We ran HSE06 on SrMnSn2Br8 in P2/m and found that its sizes of the largest moments within atomic spheres (Mn) is 4.57 μB.
When kamchatkite KCu3O(SO4)2Cl in Pnma is calculated with HSE06, the sizes of the largest moments within atomic spheres (Cu) is 0.75 μB, the sizes of the largest moments within atomic spheres (O) is 0.18 μB and the sizes of the largest moments within atomic spheres (Cl) is 0.12 μB.